Computed values

Calculations on the etch step (*N)2(*NH)Si(SH) + HCl(g) → (*N)2(*NH)SiCl + H2S(g) (HCl replacing SH) on (0001) surface of β-Si₃N₄ terminated by NH₂ (6.0 nm⁻²) and NH (6.0 nm⁻²) (simulation cell of 1.50 nm²) with transition-state theory on HSE06-D3(BJ)//r2SCAN+rVV10 (remark: r2SCAN+rVV10 missed its lab check on barriers; a higher saddle may lie on the way; a lower path may exist; a proton is already shared or passed in the adsorbed state; the saddle may be that of another motion) yield a log10 of the rate constant of crossing the barrier in s⁻¹ (from the adsorbed state, 25 °C) of -23.8, a log10 of the rate constant of crossing the barrier in s⁻¹ (from the adsorbed state, 250 °C) of -7.5 and a log10 of the rate constant of crossing the barrier in s⁻¹ (from the adsorbed state, 600 °C) of 1.3.
Calculations on the reaction GeCl3* → GeCl2* + Cl* (decomposition of an adsorbed fragment; the group's Cl moves to a surface Ge atom that is two bonds from its site, and its Ge atom bonds to a surface Ge atom that is two bonds from its site) at the two atoms of one dimer (Ge-GeCl3 and Ge-Cl) on otherwise clean 1 ML Ge/Si(001)-(2×1) (A = 2.36 nm² per surface cell) with transition-state theory on RPBE//r2SCAN+rVV10 (remark: r2SCAN+rVV10 missed its lab check on barriers; a state with two lone dangling bonds may have a lower, spin-polarized form; may be too high, as neighbouring dimers tilt alike at a saddle) yield a log10 of the rate constant of crossing the barrier in s⁻¹ (400 °C) of 8.3, a log10 of the rate constant of crossing the barrier in s⁻¹ (600 °C) of 9.4, a log10 of the rate constant of crossing the barrier in s⁻¹ (800 °C) of 10.1 and a log10 of the rate constant of crossing the barrier in s⁻¹ (1000 °C) of 10.5.
With transition-state theory on RPBE//r2SCAN+rVV10, we obtain for the reaction O-H* + O-GeI3* → (O)2GeI2* + HI (later ligand exchange; following O-H* + GeI4 → O-GeI3* + HI; the grafted Ge is bonded to one O of the surface) on amorphous SiO₂ surface bearing 4.1 OH groups per nm² (A = 1.45 nm² per surface cell) (remark: r2SCAN+rVV10 missed its lab check on barriers; one patch of a glass that a learned potential made) a log10 of the rate constant of crossing the barrier in s⁻¹ (100 °C) of -8.3, a log10 of the rate constant of crossing the barrier in s⁻¹ (200 °C) of -4.1, a log10 of the rate constant of crossing the barrier in s⁻¹ (300 °C) of -1.3 and a log10 of the rate constant of crossing the barrier in s⁻¹ (400 °C) of 0.6.
With transition-state theory on rev-vdW-DF2//r2SCAN+rVV10, we obtain for the etch step (*Ge)GeH3 + HF(g) + H2O(g) → *GeH + GeH3F(g) + H2O(g) (HF breaking the last Ge-Ge back bond, with H2O as the proton's relay) on Ge(111) surface with each topmost Ge atom bonded to one H atom (simulation cell of 1.25 nm²) (remark: r2SCAN+rVV10 missed its lab check on barriers) a log10 of the rate constant of crossing the barrier in s⁻¹ (from the adsorbed state, 25 °C) of -13.1, a log10 of the rate constant of crossing the barrier in s⁻¹ (from the adsorbed state, 250 °C) of -3.2 and a log10 of the rate constant of crossing the barrier in s⁻¹ (from the adsorbed state, 600 °C) of 1.9.
Calculations on the reaction Ga(CH3)2* + H* → GaCH3* + CH4(g) (elimination from an adsorbed fragment; the group's CH3 leaves with the other site's H) at two bonded surface atoms (Al-H and N-Ga(CH3)2) on otherwise unpassivated AlN(101̄0) surface (A = 1.23 nm² per surface cell) with transition-state theory on r2SCAN+rVV10 (remark: not checked against measurements; the forward barrier counts from a state in which a bond has already changed; the surface rearranged as it relaxed) yield a log10 of the rate constant of crossing the barrier in s⁻¹ (from an intermediate, 1100 °C) of 7.9, a log10 of the rate constant of crossing the barrier in s⁻¹ (from an intermediate, 1350 °C) of 8.8 and a log10 of the rate constant of crossing the barrier in s⁻¹ (from an intermediate, 1600 °C) of 9.5.
Calculations on the etch step (*Si)2(*SiF)SiF + HF(g) → (*Si)2SiF2 + *SiHF (HF breaking the Si-Si dimer bond) on Si(100)-(2×1), with one F on each dimer atom (1.18 nm² cell) with transition-state theory on rev-vdW-DF2//r2SCAN+rVV10 (remark: r2SCAN+rVV10 missed its lab check on barriers) yield a log10 of the rate constant of crossing the barrier in s⁻¹ (from the adsorbed state, 25 °C) of -10.8, a log10 of the rate constant of crossing the barrier in s⁻¹ (from the adsorbed state, 250 °C) of -0.8 and a log10 of the rate constant of crossing the barrier in s⁻¹ (from the adsorbed state, 600 °C) of 4.5.
Calculations on the reaction OH* + N2H4 → NHNH2* + H2O (surface group's replacement) on hydroxylated α-Al₂O₃(0001) with 15.3 bridging OH per nm² (in-plane supercell area of 1.37 nm²) with transition-state theory on HSE06-D3(BJ)//r2SCAN+rVV10 (remark: not checked against measurements; a higher saddle may lie on the way; the product isn't quite the equation's; the products lie above the transition state) yield a log10 of the rate constant of crossing the barrier in s⁻¹ (from the adsorbed state, 100 °C) of -27.0, a log10 of the rate constant of crossing the barrier in s⁻¹ (from the adsorbed state, 200 °C) of -18.4, a log10 of the rate constant of crossing the barrier in s⁻¹ (from the adsorbed state, 300 °C) of -12.8 and a log10 of the rate constant of crossing the barrier in s⁻¹ (from the adsorbed state, 400 °C) of -8.9.
With transition-state theory on HSE06-D3(BJ)//r2SCAN+rVV10, we obtain for the reaction O-H* + ZrCl4 → O-ZrCl3* + HCl (first ligand exchange) on hydroxylated monoclinic HfO₂(1̄11) with 2.3×10¹⁴ cm⁻² terminal and 2.3×10¹⁴ cm⁻² bridging OH groups (A = 1.31 nm² per surface cell) (remark: r2SCAN+rVV10 missed its lab check on barriers; a lower path may exist; other bonds change too; the products lie above the transition state) a log10 of the rate constant of crossing the barrier in s⁻¹ (from the adsorbed state, 100 °C) of -1.3, a log10 of the rate constant of crossing the barrier in s⁻¹ (from the adsorbed state, 200 °C) of 1.7, a log10 of the rate constant of crossing the barrier in s⁻¹ (from the adsorbed state, 300 °C) of 3.6 and a log10 of the rate constant of crossing the barrier in s⁻¹ (from the adsorbed state, 400 °C) of 5.0.
Calculations on the etch step CH3F(g) → CH3 (on 3 Ti) + F (on 3 Ti) (CH3F breaking its C-F bond) on adsorbate-free TiN(111) ending in a top layer of Ti (surface area of 0.93 nm² per cell) with transition-state theory on r2SCAN+rVV10 (remark: not checked against measurements; its electronic state is in doubt; r2SCAN+rVV10's magnetism here may be an artefact) yield a log10 of the rate constant of crossing the barrier in s⁻¹ (from the adsorbed state, 25 °C) of 9.3, a log10 of the rate constant of crossing the barrier in s⁻¹ (from the adsorbed state, 250 °C) of 10.9 and a log10 of the rate constant of crossing the barrier in s⁻¹ (from the adsorbed state, 600 °C) of 11.8.
Calculations on the reaction Et* + H* → C2H6 (ligand's removal by adsorbed hydrogen; following C2H6 → Et* + H*) on bare Cu(111) (0.88 nm² cell) with transition-state theory on rev-vdW-DF2//r2SCAN+rVV10 (remark: not checked against measurements) yield a log10 of the rate constant of crossing the barrier in s⁻¹ (100 °C) of 5.8, a log10 of the rate constant of crossing the barrier in s⁻¹ (200 °C) of 7.3, a log10 of the rate constant of crossing the barrier in s⁻¹ (300 °C) of 8.3 and a log10 of the rate constant of crossing the barrier in s⁻¹ (400 °C) of 9.1.
Calculations on the reaction Al(CH3)3(g) + H* → Al(CH3)2* + CH4(g) (exchange with a surface group; the two bonds swap partners) at a surface Si atom on H-covered 3C-SiC(001)-2×1 (1.52 nm² cell) with transition-state theory on rev-vdW-DF2//r2SCAN+rVV10 (remark: not checked against measurements) yield a log10 of the rate constant of crossing the barrier in s⁻¹ (from the adsorbed state, 1100 °C) of 8.3 and a log10 of the rate constant of crossing the barrier in s⁻¹ (from the adsorbed state, 1350 °C) of 9.0.